RPBE//rev-vdW-DF2 predicts that the Langmuir–Hinshelwood step AlCl(a) + H(a) → Al(a) + HCl(a) on the (100) face of Rh (remark: freeing the products takes more than this barrier; only an estimate, as no saddle converged; a reactant or product has no intact minimum) has an Ea relative to separately adsorbed reactants of 1.87 eV.

r2SCAN+rVV10//rev-vdW-DF2 gives the reaction of adsorbed CH₃OH with adsorbed F to give adsorbed CH₃O and adsorbed HF on Ir(211) pre-covered with 12.8 F atoms per nm² (surface cell area 1.09 nm²) (remark: the same calculation in rev-vdW-DF2 missed its lab check on clean surfaces' barriers; the layer rearranges into a higher form than its reference, and a lower one may exist) an Ea relative to separately adsorbed reactants of 0.01 eV.

optB88-vdW//rev-vdW-DF2 predicts that the reaction Al(CH3)3* + NiCl2* → Al(CH3)3Cl* + NiCl* on Al-terminated Ni2Al3(10-11) (remark: the same calculation in rev-vdW-DF2 missed its lab check; further bonds break past the saddle) has an Ea relative to separately adsorbed reactants of 0.63 eV.

optB88-vdW//rev-vdW-DF2 gives the reaction MoH2Cp2* + O* → MoH2(Cp)* + cyclo[CH(O)CHCHCHCH]* on Mo(110) (remark: the same calculation in rev-vdW-DF2 missed its lab check; an adsorbate's ring lies on the surface, and has nearly left its metal) an Ea relative to separately adsorbed reactants of 2.54 eV.

optB88-vdW//rev-vdW-DF2 gives the reaction Ru(acac)2(CO)2* + H* → Ru(acac)(CO)2* + Hacac* on Ru(10-11) (Hacac: acetylacetone (enol), acac: acetylacetonate) (remark: the same calculation in rev-vdW-DF2 missed its lab check; the path may rise further; the barrier may be far too high, as the path may not begin at the reactant's lowest pose; only an estimate, as no saddle converged) an Ea relative to separately adsorbed reactants of 1.63 eV.

rev-vdW-DF2 gives the reaction Zr(CH3)CpCl2* + H* → ZrCpCl2* + CH4* on Al-terminated D023-ZrAl3(110) (remark: this method missed its lab check) an Ea relative to separately adsorbed reactants of 0.82 eV.

r2SCAN+rVV10//rev-vdW-DF2 gives the NH₂* + O* → NH* + OH* step on the (110) surface of RuAl with mixed Al/Ru termination (remark: the same calculation in rev-vdW-DF2 missed its lab check; the slab's lower magnetic state isn't used) an Ea relative to separately adsorbed reactants of 0.93 eV.

r2SCAN+rVV10//rev-vdW-DF2 predicts that the reaction HfNF* + H* → HfN* + HF* on Hf/N-terminated HfN(100) (remark: the same calculation in rev-vdW-DF2 missed its lab check; freeing the products takes more than this barrier; a lower minimum lies just before the saddle; only an estimate, as no saddle converged; a reactant or product has no intact minimum) has an Ea relative to separately adsorbed reactants of 3.09 eV.

r2SCAN+rVV10//rev-vdW-DF2 predicts that the reaction TiCl4* + H* → TiCl3* + HCl* on Al-terminated γ-TiAl(110) precovered with 8.8 H per nm² (surface cell area 1.37 nm²) (remark: the same calculation in rev-vdW-DF2 missed its lab check on clean surfaces' barriers; the energy of spin polarization is rev-vdW-DF2's; the barrier may be too high, as the path starts above the reactants' lowest state; the layer rearranges into a higher form than its reference, and a lower one may exist; only an estimate, as no saddle converged; the slab's lower magnetic state isn't used) has an Ea relative to separately adsorbed reactants of 2.78 eV.

RPBE//rev-vdW-DF2 predicts that the reaction Cu(Cp)* + H* → Cu* + CpH* on Al/Cu-terminated η2-CuAl(001) (axes b < c < a) (remark: the saddle is only one stage's, and another may be higher; DFT didn't follow the whole path) has an Ea relative to separately adsorbed reactants of 1.45 eV.